First-principles data

We ran PBEsol on Ba2MgAgAu4Zn4 (space group C2/m) and found that its lowest optical phonon frequency at Γ (imaginary shown as negative) is 39.64 cm^-1.

We ran BEEF-vdW on MgSc2Te4 (space group R-3m) and found that its lowest optical phonon frequency at Γ (imaginary shown as negative) is 32.23 cm^-1.